First-principles data

formula, symmetry, system, theory, remark, result
initially bare amorphous HfO2 surface at an adsorbed HCl coverage of 5.0 nm⁻², -, "reaction HCl(g) → HCl(surface, split or whole), 1.20 nm² cell", HSE06//r2SCAN+rVV10, "not checked against measurements; a rebuilt layer, which a real surface needn't reach; one patch of a glass that a learned potential made", mean ΔE_rxn from zero up to this coverage -1.41 eV; average reaction energy from 2.5 per nm² to this coverage -1.06 eV
amorphous Hf2Si2O5N2, -, "reaction Hf-O + HF → Hf-F + H-O of one molecule with one Hf-O bond, lowest found in a search over such bonds", r2SCAN on r2SCAN+rVV10 geometries, "barely checked against measurements; a learned potential made the glass; probably about 0.2 eV too low, to judge by coupled cluster on molecules; the search is unsure in glasses with a metal; the molecule may have easier ways to react; the attacked bond doesn't fully break", energy of the activated complex relative to the free gas and the bare glass -0.60 eV
a free-standing (011) film of 8 cation layers cut from monoclinic (P21/c) ZrO2, -, with 3 × (O replaced by NH) on each face per 38 Å² cell, r2SCAN+rVV10, not checked against measurements, "surface energy γ (mean of both faces, relative to the crystal and free NH3 and H2O at 0 K) 3.05 J m-2; energy above the monoclinic bulk (space group P21/c), with NH3 and H2O referenced to the free molecules at 0 K 901.6 meV per cation; ΔE per O → NH substitution vs. the bare slab (NH3 in, H2O out, negative if favorable) 0.982 eV"
C on B's site beside P on N's site in free-standing monolayer h-BN, -, -, DFT-HSE06, such values missed their lab check, "E(+/0) - E_VBM 2.48 eV; Fermi-level position of the +1/0 charge-state transition, with the vacuum level as zero -4.09 eV; E(0/−) - E_VBM 5.56 eV; Fermi-level position of the 0/-1 charge-state transition, with the vacuum level as zero -1.01 eV"
neutral Si–O bond hydrolysis in Si(OH)3–OSi(OH)F2 (SiO2 cluster model) in water, -, "3 further explicit waters, in pure water, associative path", B3LYP-D4/C-PCM, this method missed its lab check, ΔG at 25 °C from the lower to the upper of the two points defining the ωB97M-V barrier 63.7 kJ mol⁻¹
charge-compensated Ni-doped tetragonal HfO2 (P42/nmc) with Ni on 3.12% of cation sites and vacancies on 1.56% of O sites, -, "stress-free, one quasi-random Hf31NiO63 cell", r2SCAN+rVV10, "the tetragonal cell is distorted, and is tetragonal only on average; the atoms moved further after the cell was relaxed, which leaves some stress", density ρ 10.400 g/cm^3
TiCpCl3 adsorbed on Si-terminated C54-TiSi2(111), -, -, rev-vdW-DF2, this method missed its lab check on binding energies, "harmonic-oscillator adsorption free energy at 10 Pa, 200 °C 0.71 eV; harmonic-oscillator adsorption free energy at 10 Pa, 300 °C 0.97 eV; harmonic-oscillator adsorption free energy at 10 Pa, 400 °C 1.23 eV"
OH-terminated amorphous SiO2 (4.1 OH nm⁻²), -, "Al atom (in C2H5Al; bonded to C, and to 2 O of the surface) of the adsorbed product of the step O-H* + O-AlEt2* → (O)2AlEt* + C2H6 (earlier: AlEt3 monomer binds at O-H and loses Et as C2H6), coverage 0.69 per nm²", HSE06 ΔSCF on r2SCAN+rVV10 geometries, "its lab check passed, but had no case like this; one small patch, and a learned potential made the glass; the surface is metastable, as it has a lower form; its calibration, in a metal, may not carry over; the product may have lower forms", "E_B(Al 2p3/2) (adsorbate-free surface E_vac = 0, calibrated to one experimental line) 80.58 eV"
gas-phase electron-impact dissociative ionization WSCl + e⁻ → S⁺ + WCl + 2e⁻, -, -, B2GP-PLYP-D3(BJ)//ωB97X-D3(BJ), not checked against measurements, thermochemical threshold at 0 K 15.98 eV
O2 as a molecular interstitial in a low-density model of amorphous InGaZnO4 at 5.53 g/cm³, -, "at a site beside a void where it rests at charge 0 as a triplet O2 molecule, with O bonded to no metal, and O bonded to no metal", DD-PBE0, "a learned potential made the glass; not checked against measurements, and a related check on crystals missed; one site in one model", effective U parameter (correlation energy) -0.51 eV
gas-phase electron-impact dissociative ionization CrO2I2 + e⁻ → I⁺ + CrO2I + 2e⁻, -, -, B2GP-PLYP-D3(BJ)//ωB97X-D3(BJ), "not checked against measurements; the double hybrid and the other functionals disagree; includes a large, rough spin-orbit shift; spin-contaminated", thermochemical threshold at 0 K 15.63 eV
XeF2 adsorbed on bare rutile SnO2(110), -, "coverage 0.78 per nm², intact", r2SCAN+rVV10, "at best metastable, as a reacted form is lower in r2SCAN+rVV10", "deformation energy of the surface 0.15 eV; deformation energy of the adsorbate 0.19 eV; interaction term of the adsorption energy, with adsorbate and surface in their deformed geometries -1.61 eV; nonlocal dispersion component of E_ads -0.27 eV; ΔE_ZPE on adsorption 0.02 eV; largest harmonic wavenumber of the adsorbed species 572 cm⁻¹"
Mo6NaSe8, "R-3, rhombohedral", r2SCAN structure, LAK, -, ⟨v_F⟩ 1.71 ×10⁵ m/s
gaseous SbHF2, -, name: difluorohydridoantimony, PBE0-D3(BJ)//ωB97X-D3(BJ), not checked against measurements, IP_vert 10.80 eV; first adiabatic ionization energy (cation relaxes to a rearranged structure) 9.24 eV; EA_ad 1.14 eV; E(neutral) − E(anion) at the anion's equilibrium geometry 2.87 eV
Si substituting for Co at the Σ9 (221)[1-10] symmetric tilt grain boundary in fluorite CoSi2, -, 0.79 solute atoms per nm², LAK + Landauer transport, the same calculation in r2SCAN missed its lab check on pure metals' clean boundaries; may not be converged, excess specific resistance relative to the clean boundary -0.16 fΩ m²; AR 1.90 fΩ m²; mean electron reflectance 60.5 %; area-normalized Landauer conductance 0.3187 ×10¹⁵ S/m²
Ir3ScB4, "P63/m, hexagonal", r2SCAN structure, r2SCAN+SOC + Boltzmann transport with a constant relaxation time, the same calculation in r2SCAN missed its lab check on Hall coefficients for a constant mean free path, "ordinary R_H at 295 K (H ∥ a, low-field limit, negative if electron-like) 46.1 ×10⁻¹⁰ m³/C; ordinary weak-field Hall coefficient at 295 K with the field along the c axis (negative for electron-like carriers) 17.8 ×10⁻¹⁰ m³/C; directional mean of the ordinary Hall coefficient for ω_cτ ≪ 1 at 295 K (R_H < 0 for electrons) 36.7 ×10⁻¹⁰ m³/C"